Calculated properties

According to DFT (r2SCAN), the point defect Mg<sub>Ag</sub> (12-fold site) in LaAg<sub>8</sub>Zn<sub>4</sub> (I4/mmm) (6.25% Mg) has a density of states within about 0.4 eV of the Fermi energy of 0.385 states/eV per atom.